{"compound": "NbRu3", "space_group": "I4/mmm", "system": "(100) surface, 3.8 Å film", "method": "SOGGA", "work function [eV]": 4.22}
{"compound": "CsKRhF6", "space_group": "P3m1", "method": "OFR2", "remark": "doubtful: it includes the strain energy of another functional's geometry", "mixing energy relative to Cs2RhF6 and K2RhF6 in the P-3m1 structure [meV atom⁻¹]": 18.59}
{"compound": "half-Heusler TiNiSb", "system": "Cu on the Ni site, 1 in 8", "method": "DFT-LDA", "remark": "doubtful: it includes the strain energy of another functional's geometry", "substitutional energy [eV]": 1.53}
{"compound": "InAl3P3As", "space_group": "P1", "system": "Ga on the Al site (site 2 of 3), 1 in 12", "method": "r²SCAN", "unit-cell edge length a [Å]": 3.978, "cell parameter along the b axis [Å]": 6.893, "cell parameter along the c axis [Å]": 6.899, "average distance from the impurity site to the 4 nearest atoms [Å]": 2.417, "atomic volume change ΔΩ/Ω_0 [%]": -0.039}
{"compound": "Sr2Au3Ga", "space_group": "Pmm2", "system": "neutral Au antisite on the Ga site, 24-atom cell, from the pure elements", "method": "r²SCAN+SOC", "remark": "doubtful: it includes the strain energy of another functional's geometry", "energy of formation [eV]": -0.13}
{"compound": "V2Te", "space_group": "P4/nmm", "system": "P on the Te site, 1 in 8", "method": "DFT-LDA", "remark": "doubtful: it includes the strain energy of another functional's geometry", "substitutional energy [eV]": -0.70}
{"compound": "NbW2Mo8", "space_group": "C2/m", "system": "(100) facet, 11.2 Å film", "method": "HSE", "remark": "doubtful: it includes the strain energy of another functional's geometry", "surface energy per unit area [J m-2]": 3.87}
{"compound": "ScHfIrPd", "space_group": "F-43m", "system": "neutral Hf antisite on the Pd site, 32-atom cell, from the pure elements", "method": "HSE", "remark": "doubtful: it includes the strain energy of another functional's geometry", "energy of formation [eV]": 3.71}